Simulation summary

formula & symmetry & case & functional & remark & result \\
\hline
transition state of the gas-phase silylation IrCp(CO)2 + SiH4 → Ir(SiH3)(CO)2 + CpH & - & step 2 of the 2-step singlet mechanism & ωB97X-D3(BJ) & - & magnitude of the imaginary vibrational frequency 790 cm⁻¹; bond length d_Ir–H of the additional bond between the two reacting species 1.70 angstrom; MBO of the extra Ir–H bond between the two reactants 0.48; bond length d_C–Si of the additional bond between the two reacting species 2.90 angstrom; MBO of the extra C–Si bond between the two reactants 0.13; sum of Hirshfeld atomic charges Σq over the fragment from reactant 1 0.07 e \\
(101)-oriented α-cristobalite SiO2 with a single-silanol surface concentration of 4.9 × 10¹⁴ cm⁻² & - & surface O atom (bonded to H and Si, and to B of the adsorbate; donating an H bond to O; 0.1 Å below the adsorbate-free surface's top heavy atom) beside intact adsorbed BBr3, θ = 0.61 nm⁻² & PBEsol ΔSCF on r2SCAN+rVV10 geometries & its lab check passed, but had no case like this & O 1s core ionization energy (relative to the vacuum level of the surface with no adsorbate, calibrated using one experimental peak) 540.05 eV; O 1s core-level shift with respect to the substrate line 2.11 eV \\
Cl at the Cu(111)/TaN(0001) coincidence interface with N-terminated WC-type TaN & - & 1 solute per 0.66 nm², 4:3 surface unit cell match, twist angle 30°, TaN strain -0.6% and -0.6% & RPBE & the same calculation in r2SCAN missed its lab check; an idealized interface, with no sites tried inside the TaN; the fracture surfaces are metastable & solute-induced change in the work of separation per solute atom in the Rice-Wang model, solute on the Cu side after fracture (negative = embrittling) -2.99 eV \\
adsorbate-free Si(100) with buckled Si-Si dimers in a p(2×2) arrangement & - & C atom (in C2H6N; bonded to 3 H and N; 2.1 Å above the adsorbate-free surface's top heavy atom) of reacted Sn(NMe2)4 (split into C6H18N3Sn (on Si) and C2H6N (on Si)), θ = 0.85 nm⁻² & PBEsol ΔSCF on r2SCAN+rVV10 geometries & not checked against measurements; other products may be lower & carbon 1s binding energy minus that of carbon bonded to 3 hydrogen atoms and one nitrogen atom in gaseous Sn(NMe2)4 -0.07 eV \\
β-Si3N4(0001) with 6.0 NH2 and 6.0 NH per nm² & - & band of the scissor of NH2 bonded to Hf and Si (one mode per cell) at the reacting site after the step N-H* + Hf(NEtMe)4 → N-Hf(NEtMe)3* + HNEtMe, 1.5 nm² cell & rev-vdW-DF2 & such values missed their lab check in r2SCAN+rVV10; the product may have lower forms & ω_harm 1531 cm⁻¹ \\
SiGeSn cluster model Si(SiH3)(SnH3)(OH)-H undergoing Si-H oxidation by H2O2 in water & - & single-step oxidation in 1 M etchant, 3 extra water molecules treated explicitly & ωB97M-V/SMD//B3LYP-D4 & this method missed its lab check & electronic energy of the pre-reaction complex with respect to the separated reactants -37.1 kJ/mol; electronic energy of the exit-channel complex relative to the separated-reactant asymptote -481.4 kJ/mol \\
Pt5Ca & #191 & - & r²SCAN & not checked against measurements & ρλ along the a axis at constant λ 14.3 ×10⁻¹⁶ Ω m²; c-axis ρ₀λ figure of merit in the constant-mean-free-path approximation 8.53 ×10⁻¹⁶ Ω m²; orientation-averaged ρ₀λ figure of merit in the constant-mean-free-path approximation 11.7 ×10⁻¹⁶ Ω m² \\
aqueous cleavage of the Ge-S bond of Ge(OH)3-SGeH3 (a cluster model of sulfur-passivated germanium) by acid hydrolysis with H3O⁺ & - & 1 M etchant, 3 more waters treated explicitly, associative channel & LC-ωPBE-D3(BJ)/SMD//B3LYP-D4 & this method missed its lab check; probably too high, as the hydronium must stay beside the bond & Gibbs energy change ΔG for forming the prereaction complex from the separated reactants at 25 °C 27.4 kJ/mol; Gibbs energy change at 25 °C on going from the separated reactants to transition state 1 (Ge-O formation accompanied by 2 H transfers) 105.4 kJ/mol; ΔG of the adduct intermediate with respect to the separate reactants at 25 °C 90.1 kJ/mol; ΔG(TS2, Ge–S cleavage + H transfer) vs. separated reactants at 25 °C 91.0 kJ/mol; ΔG of the product complex vs. separated reactants (25 °C) 56.3 kJ/mol \\
amorphous Ga2O3 (a-Ga2O3) & - & O atom (bonded to 3 Ga; 3.72 Å from the defect) at interstitial H (charge +1; as a hydroxyl; nearest metals Ga at 2.5 Å, Ga at 2.7 Å, Ga at 2.8 Å, Ga at 2.8 Å and Ga at 2.8 Å) & LAK on r2SCAN geometries & such values missed their lab check; a learned potential made the glass & ¹⁷O C_Q 3.26 MHz \\
gaseous HfF(NH2) & - & name: amidofluorohafnium & ωB97M-V//ωB97X-D3(BJ) & not checked against measurements; the spin-orbit correction may lower a closed shell slightly too much & vertical ionization energy 7.28 eV; adiabatic ionization energy 7.00 eV; EA_v 0.24 eV; AEA 0.35 eV \\
single gas-phase pair of neutral Al and Tl atoms & - & lowest-energy spin-unrestricted solution found & scalar-relativistic r2SCAN & - & net number of unpaired spins at a separation of 0.6 Å 0.00; net number of unpaired spins at a separation of 0.7 Å 0.00; net number of unpaired spins at a separation of 0.9 Å 2; net number of unpaired spins at a separation of 1 Å 2; net number of unpaired spins at a separation of 1.1 Å 2; net number of unpaired spins at a separation of 1.2 Å 2 \\
[Fe(CN)3(H2O)3] dissolved in water & - & octahedral, doublet, ligand bound by 3 C; ligand, in any protonation state: cyanide & B3LYP-D4/C-PCM with 12 explicit outer waters & - & mean Fe–C_ligand bond distance 1.926 angstrom; average Fe–OH₂ bond length 1.980 angstrom; H-bond count with outer waters (solute as donor) 6; number of HOH···solute hydrogen bonds from the outer waters 3 \\
bare wurtzite ZnO(10-10) & - & ordered monolayer of the phosphonic acid C18H39O3P (R-PO(OH)2 → RPO3H* + H*, R = octadecyl, H* on a surface anion) & optB88-vdW on rev-vdW-DF2 geometries & this kind of calculation missed its lab check; at one density or more, a proton has passed between the heads, so the equation gives their average form; at one density or more, protons moved, so the layer isn't quite the equation's product & molecular areal density of lowest energy per molecule (candidates 2.39, 2.98 and 3.98) 2.39 molecules/nm² \\
CoSi2 & #225 & dissolved Mg, rich conditions defined by equilibrium with the elemental solids or by vacancy formation energies falling to zero, other intermetallic or compound phases disregarded & r²SCAN & this method missed its lab check; this route is in doubt & equilibrium activation energy Q for diffusion via Si vacancies in the Co-rich limit, measured from its lowest-energy site 3.33 eV; activation energy for Si-vacancy-mediated diffusion at equilibrium under Si-rich conditions, referenced to the most stable site 4.14 eV \\
C & Fd-3m & Br on C's site, charge +1, no free-carrier scattering & r2SCAN + T-matrix and Boltzmann transport & this method missed its lab check on dopants that give free carriers; rough, as it's largely extrapolated to long waves & 300 K lattice thermal conductivity at a defect density of 1E21 cm-3 117 W/m-K \\
bare ruthenium(0001) & - & bis(ethylcyclopentadienyl)ruthenium adsorbed on a full inhibitor layer of thiophene (bound by thiophene → C4H4S*; 2.5 per nm²), supercell area of 1.57 nm² & rev-vdW-DF2//r2SCAN+rVV10 & not checked against measurements & molecular adsorption energy (negative if bound) -0.88 eV \\
gas-phase reaction Ge(OMe)4 + H2O → Ge(OH)(OMe)3 + MeOH & - & - & transition-state theory on PBE0-D3(BJ) & not checked against measurements; the barrier from the reactants' complex may be much higher & log10 of the effective first-order rate constant in s⁻¹ for 100 Pa of coreactant at 200 °C -3.7; log10 of the effective first-order rate constant in s⁻¹ for 100 Pa of coreactant at 300 °C -2.6; log10 of the effective first-order rate constant in s⁻¹ for 100 Pa of coreactant at 400 °C -1.9 \\
second transition state in the aqueous cleavage of the B-O bond of B(OH)2-OSi(OH)3 (a cluster model of borosilicate glass) by HF2⁻ & - & 3 further explicit waters, etchant at 1 mol/L, associative path; at this point: H transfer & ωB97M-V/SMD//B3LYP-D4 & - & B-O Wiberg bond order (bond to the leaving group) 0.80; IAO charge on the central B atom 0.95 e; IAO charge q(O) of the leaving atom -0.91 e \\
gaseous CoS2⁻ & - & quintet, anion of: cobalt disulfide & B2GP-PLYP-D3(BJ)//ωB97X-D3(BJ) & the triplet is spin-contaminated, so the true gap may differ much; a ground state's spin is unsure & triplet energy relative to the quintet (without ZPE) 0.58 eV \\
freestanding HfO2 membrane with (011) faces and 8 cation layers, derived from the monoclinic P21/c polymorph & - & bare surfaces & r2SCAN+rVV10 & not checked against measurements & effective coordination number (ECoN) of cation layer 1, counted from the surface (average of the two surfaces) 5.3; effective coordination number (ECoN) of cation layer 2, counted from the surface (average of the two surfaces) 6.4; effective coordination number (ECoN) of cation layer 3, counted from the surface (average of the two surfaces) 6.8; effective coordination number (ECoN) of cation layer 4, counted from the surface (average of the two surfaces) 6.8 \\
gas-phase reaction SiCl3(CH2CH2CH3) + Si(NH2)4 → Si(NH2)3(NHSiCl2(CH2CH2CH3)) + HCl & - & second reactant: a molecular model of an amino group; surface modeled: silicon nitride & transition-state theory with Eckart tunneling on PW6B95-D3(BJ)//ωB97X-D3(BJ) & not checked against measurements & log10(k_∞/cm³ molecule⁻¹ s⁻¹) at 100 °C -19.5; log10(k_∞/cm³ molecule⁻¹ s⁻¹) at 200 °C -18.7; log10(k_∞/cm³ molecule⁻¹ s⁻¹) at 300 °C -18.2; log10(k_∞/cm³ molecule⁻¹ s⁻¹) at 400 °C -17.9 \\
SiPh(OMe)3 adsorbed on 4H-SiC(0001), with one OH on each top Si atom & - & non-dissociative adsorption, θ = 0.56 nm⁻² & r2SCAN+rVV10 & not checked against measurements; an idealized termination & adsorption energy, defined as E(adsorbate/surface) − E(surface) − E(free adsorbate) -0.95 eV \\
amorphous phase of In-Ga-Zn-O with 2:3:1 cation stoichiometry & - & O atom (bonded to 2 In and 1 Zn; to 1 In, 1 Ga and 1 Zn without the defect; 2.45 Å from the defect) at an O vacancy holding two H (charge 0; as two H on metals; the missing O was bonded to 2 In, 1 Ga and 1 Zn; nearest metals In at 1.8 Å, Ga at 2.1 Å, Zn at 2.4 Å, In at 2.4 Å and In at 3.4 Å) & r²SCAN & not checked against measurements; a learned potential made the glass; with the core hole its sign may differ & O 1s BE shift (initial state only) vs. mean O BE of the defect-free film -0.62 eV; initial-state oxygen 1s core-electron binding energy minus that of the same atom without the defect -0.17 eV \\
gaseous OsS2 & - & name: osmium disulfide & ωB97M-V//ωB97X-D3(BJ) & - & electronic energy difference E(quintet) − E(triplet) 0.56 eV \\
reaction TaCp(CO)2* → Ta(CO)2* + (Cp)* on Si-terminated TaSi2(10-12) & - & - & harmonic transition-state theory on RPBE//rev-vdW-DF2 & the surface itself rearranges; DFT didn't follow the whole path & log10(k_1/s⁻¹), forward step, T = 200 °C -15.9; log10(k_1/s⁻¹), forward step, T = 300 °C -11.0; log10(k_1/s⁻¹), forward step, T = 400 °C -7.5; log10(k_rev/s⁻¹) at 300 °C, per site at unit coverages -6.8 \\
R-type MoSe2 homobilayer switching from AbA BcB to AbA CaC stacking by interlayer sliding & - & biaxial strain of +2%, stacking sequence read from the bottom up, capital letters denote anions & optB86b-vdW & not checked against measurements; sensitive to the choice of valence shells & interlayer binding energy E_b 24.70 meV/Å^2; interlayer sliding barrier 18.47 meV per unit cell; interlayer sliding barrier per unit area 1.893 meV/Å^2; τ_max for interlayer sliding 495 MPa \\
ring-C6 adsorbed on Al/Ir-terminated IrAl(110) & - & ring-C6: a ring of bare carbon atoms & optB88-vdW//rev-vdW-DF2 & the same calculation in rev-vdW-DF2 missed its lab check & formation energy ΔE_f with respect to gaseous CH4 and H2 12.36 eV \\
Ni_Se defect in a free-standing 2H-WSe2 monolayer & - & - & r2SCAN+rVV10 & not checked against measurements & formation energy when neutral (from fcc Ni and solid Se) 3.41 eV \\
tungsten interstitial in amorphous TaB2 & - & largest-void insertion with ionic relaxation, mean of the per-site values & PBEsol on r2SCAN geometries & the same calculation in r2SCAN missed its lab check; a learned potential made the glass; the glass settled further at some sites; other atoms move most in some hops; single hops understate the barrier to diffusion & minimum migration energy for one hop 2.96 eV; E_sol at the saddle point of the easiest hop, referenced to bulk W 3.25 eV \\
gas-phase reaction B(CF3)Cl2 → B(CF3)Cl + Cl & - & - & a collision-limit estimate on CCSD(T)//PBE0-D3(BJ) & not checked against measurements & log₁₀ of the upper-bound high-pressure-limit rate coefficient in s⁻¹ at 200 °C -38.3; log₁₀ of the upper-bound high-pressure-limit rate coefficient in s⁻¹ at 300 °C -28.6; log₁₀ of the upper-bound high-pressure-limit rate coefficient in s⁻¹ at 400 °C -21.8 \\
cassiterite (SnO2) & - & point defect N_O, charge +2, spin 1/2, about C1 symmetry, nucleus: Sn with 5 O at 1.94 to 2.44 Å and 1 N at 2.06 Å, 2.06 Å from the atom with the most spin & r2SCAN on HSE06 geometries & this charge is never the stable one & Voronoi atomic spin population ρ -0.007 electrons \\
gas-phase dissociative ionization e⁻ + BH2(OMe) → BH2⁺ + OCH3 + 2 e⁻ & - & - & B2GP-PLYP-D3(BJ)//ωB97X-D3(BJ) & not checked against measurements & 0 K thermochemical threshold energy 14.16 eV \\